Simulation summary

compound & space group & theory & lattice constant a [Å] & lattice constant c [Å] \\
\hline
LaFe & R-3m & PBEsol & 3.941 & 21.20 \\